Computed values

InGaZnO4 (amorphous), O atom (bonded to 1 In and 2 Ga; 3.76 Å from the defect) at an O vacancy (charge +2; the missing O was bonded to 2 In and 2 Zn; nearest metals Zn at 2.0 Å, In at 2.2 Å, In at 2.5 Å, Zn at 2.6 Å and Ga at 3.1 Å) by LAK on r2SCAN geometries (remark: such values missed their lab check; a learned potential made the glass; includes a lasting rearrangement of the glass) => quadrupole coupling C_Q of ¹⁷O 4.67 MHz